InGaZnO4 in a low-density amorphous state at 5.53 g/cm³, O atom (bonded to 4 In; 3.62 Å from the defect) at an O vacancy holding one H (charge +1; as H on metal; the missing O was bonded to 1 In and 2 Zn; nearest metals Zn at 1.5 Å, Zn at 1.6 Å, In at 2.5 Å, Ga at 2.9 Å and Zn at 3.4 Å)
functional: HSE06 on r²SCAN geometries
remark: such values missed their lab check; a learned potential made the glass
nuclear quadrupole coupling constant C_Q of ¹⁷O: 3.28 MHz